Calculated properties

At the DFT-PBE level, a two-dimensional structure of In2Ga4Se3S3 (uniaxial ε = +3% along the shortest lattice translation) (remark: doubtful) shows a VBM depth below vacuum of 5.94 eV.

According to DFT-HSE06, a sheet of CrCl3 (+1.5% biaxial strain in its plane) has a VBM depth below vacuum of 8.29 eV.

According to DFT-PBEsol, a two-dimensional structure of BiSbTe3 has a VBM depth below vacuum of 5.10 eV.

At the HSEsol level, a two-dimensional structure of GeS (uniaxial strain ε_yy = +1.2%, y in-plane and ⊥ shortest lattice vector) shows a VBM depth below vacuum of 4.93 eV.

According to PBE0@PBE, a two-dimensional structure of Bi2As2SeTe2S3 (in the Bi2Sb2SeTe2S3 lattice) (remark: doubtful) has a VBM depth below vacuum of 6.42 eV.

According to DFT-PBEsol, a sheet of WMoS4 (+0.5% biaxial strain in its plane) has a VBM depth below vacuum of 5.82 eV.

According to DFT-PBEsol, a two-dimensional structure of Hf2SnS5Se has a VBM depth below vacuum of 6.29 eV.

According to SCAN, a two-dimensional structure of GaN has a VBM depth below vacuum of 5.57 eV.

At the DFT-PBE level, a two-dimensional structure of WSe2 shows a VBM depth below vacuum of 5.06 eV.

At the DFT-HSE06 level, a sheet of W3S4Se2 (+3% biaxial strain in its plane) (remark: doubtful) shows a VBM depth below vacuum of 5.60 eV.

According to PBE+D3(BJ), a two-dimensional structure of Sn3GeSSe7 (biaxially strained in plane by +2%) (remark: doubtful) has a VBM depth below vacuum of 6.26 eV.

According to PBE0@PBE, a two-dimensional structure of BiSbSeTe2 (biaxially strained in plane by +1.5%) (remark: doubtful) has a VBM depth below vacuum of 5.90 eV.

According to DFT (LDA), a two-dimensional structure of NiBr2 (in the NiCl2 lattice) has a VBM depth below vacuum of 5.29 eV.

At the DFT (LDA) level, a two-dimensional structure of SnGeO2 shows a VBM depth below vacuum of 5.78 eV.

At the DFT-HSE06 level, a two-dimensional structure of GeBi2Se2Te2 (remark: doubtful: the step to a band edge, which was taken from another method's bands, may not hold here) shows a VBM depth below vacuum of 5.14 eV.

At the DFT-PBEsol level, a two-dimensional structure of In8Te2Se5S (uniaxial strain ε_yy = +3%, y in-plane and ⊥ shortest lattice vector) shows a VBM depth below vacuum of 5.75 eV.

At the DFT-PBEsol level, a two-dimensional structure of SnSSe (remark: doubtful) shows a VBM depth below vacuum of 6.29 eV.

At the rSCAN level, a two-dimensional structure of MoTe2 shows a VBM depth below vacuum of 5.12 eV.

At the DFT-PBEsol level, a sheet of In2Ga2Se3Te (+1.5% biaxial strain in its plane) (remark: doubtful) shows a VBM depth below vacuum of 5.42 eV.

According to DFT-PBEsol, a two-dimensional structure of BiInS3 (in the BiInSe3 lattice) (remark: doubtful) has a VBM depth below vacuum of 6.32 eV.

According to DFT-PBEsol, a two-dimensional structure of BiSbSe3 (biaxially strained in plane by +4%) has a VBM depth below vacuum of 5.84 eV.

According to DFT-HSE06, a two-dimensional structure of InSbSTe2 (remark: doubtful) has a VBM depth below vacuum of 5.92 eV.

At the HSE06@PBE level, a two-dimensional structure of In3GaSe4 (biaxially strained in plane by +2%) shows a VBM depth below vacuum of 6.27 eV.

According to DFT-PBEsol, a two-dimensional structure of SnSc2Te4 has a VBM depth below vacuum of 5.04 eV.

At the HSE06@PBE level, a sheet of LaLuGeI2 (+2.4% biaxial strain in its plane) (remark: doubtful) shows a VBM depth below vacuum of 4.79 eV.

According to DFT-HSE06, a two-dimensional structure of ScAsSe2Te (in the ScSbSe2Te lattice) (remark: doubtful) has a VBM depth below vacuum of 5.25 eV.

According to DFT-r2SCAN, a two-dimensional structure of VS2 has a VBM depth below vacuum of 6.28 eV.

According to HSE06@PBE, a two-dimensional structure of MoS2 (biaxially strained in plane by +0.8%) has a VBM depth below vacuum of 6.08 eV.

At the HSE06@PBE level, a two-dimensional structure of BiSb5Te9 (uniaxial ε = +2% along the shortest lattice translation) shows a VBM depth below vacuum of 5.31 eV.

At the optB88-vdW level, a sheet of PbBr2 shows a VBM depth below vacuum of 7.49 eV.

According to DFT-HSE06, a two-dimensional structure of SnSe2 (in the SnS2 lattice) has a VBM depth below vacuum of 6.12 eV.

At the HSE06@PBE level, a sheet of WMo3S8 (+4.5% uniaxial strain along a shortest lattice vector) shows a VBM depth below vacuum of 5.95 eV.